First-principles data

the interface of In₀.₄₃₇₅Al₀.₅₆₂₅As₀.₂₅P₀.₇₅ with In₀.₀₆₂₅Ga₀.₉₃₇₅As₀.₈₇₅P₀.₁₂₅ grown on GaAs(001) was studied in HSE06 with spin–orbit coupling, where its electron barrier from In₀.₄₃₇₅Al₀.₅₆₂₅As₀.₂₅P₀.₇₅ into In₀.₀₆₂₅Ga₀.₉₃₇₅As₀.₈₇₅P₀.₁₂₅ equals -0.195 eV, its hole barrier from In₀.₄₃₇₅Al₀.₅₆₂₅As₀.₂₅P₀.₇₅ into In₀.₀₆₂₅Ga₀.₉₃₇₅As₀.₈₇₅P₀.₁₂₅ equals -0.557 eV, its theoretical band gap of In₀.₄₃₇₅Al₀.₅₆₂₅As₀.₂₅P₀.₇₅ equals 2.08 eV and its theoretical band gap of In₀.₀₆₂₅Ga₀.₉₃₇₅As₀.₈₇₅P₀.₁₂₅ equals 1.33 eV. P-4m2 AlInAs2(100) [zincblende (110)] on P63/mmc InSe(0001) was studied in r2SCAN+rVV10, where its work per unit area to separate the interface into two free surfaces equals 0.207 J/m^2, its minimum interfacial distance equals 3.44 Å and its interfacial dipole energy equals 0.00201 eV. Within r2SCAN+rVV10, R-3m Bi(01-12) on P6422 TaSi2(10-10) is found to have a work per unit area to separate the interface into two free surfaces of 1.62 J/m^2, a minimum interfacial distance of 2.75 Å and a contact potential difference Φ(Bi) − Φ(TaSi₂) of 0.0296 eV. Al (100) on top of CdP₂ (100) was studied in r2SCAN+rVV10 with HSE06 band edges (remark: this method failed a lab check: a barrier's change between two metals on one substrate), where its electron barrier height equals 1.02 eV and its hole barrier height equals 1.09 eV. R-3m NaYS2(0001) on Fm-3m Na2S(111) was studied in r2SCAN+rVV10 with HSE06 band edges, where its hole barrier from NaYS₂ into Na₂S equals -0.372 eV and its electron barrier from Na₂S into NaYS₂ equals -0.776 eV. Within r2SCAN+rVV10 with HSE06 band edges, SnS₂ (0001) deposited on HfS₂ (0001) is found to have a hole barrier from SnS₂ into HfS₂ of -0.468 eV and an electron barrier from HfS₂ into SnS₂ of -0.0306 eV. hexagonal NbN (10-10)/CoGa (110) was studied in r2SCAN+rVV10, where its work per unit area to separate the interface into two free surfaces equals 2.19 J/m^2, its minimum interfacial distance equals 1.89 Å and its contact potential difference Φ(NbN) − Φ(CoGa) equals 0.505 eV. Within r2SCAN+rVV10, ErSb (100)/Ge (100) is found to have a minimum interfacial distance of 2.77 Å and an interfacial dipole energy of -0.451 eV.